Calculated properties

junction between Pb0.5Sr0.5TiO3 and NaSbO3, coherently strained to (001)-oriented CaTiO3; a dielectric-dependent hybrid with spin–orbit coupling; hole barrier from the first layer into the second: 2.51 eV; theoretical first layer's gap: 2.27 eV; theoretical second layer's gap: 3.93 eV
Ir3Ta on amorphous HfO2; r2SCAN with HSE06 band edges (remark: a learned potential made the glass; doubtful); hole barrier: 3.48 eV